DFT results

| formula | case | method | reacting Mo-Br distance at the transition state [Å] | reacting Mo-W distance at the transition state [Å] | reacting Br-W distance at the transition state [Å] |
|---|---|---|---|---|---|
| clean W(110) surface | reaction MoO2Br2 → MoO2Br* + Br* at a full inhibitor layer of aniline (bound by aniline → C6H6N* + ½ H2; 2.7 per nm²), less one molecule per cell,, surface cell area 1.48 nm² | r2SCAN+rVV10 | 3.04 | 3.01 | 3.52 |